Computed values

Hf5Co4Rh (P4/mmm)
functional: r2SCAN meta-GGA
net spin moment: 0.45 μ_B/atom

MgMnIn4Se8 (R3m)
functional: r2SCAN+rVV10
net spin moment: 0.00 μ_B/atom

La4MnOS6 (P6_3mc)
functional: r2SCAN meta-GGA
net spin moment: 0.00 μ_B/atom

Gd3TaO7 (Pnma)
functional: r2SCAN meta-GGA
net spin moment: 0.00 μ_B/atom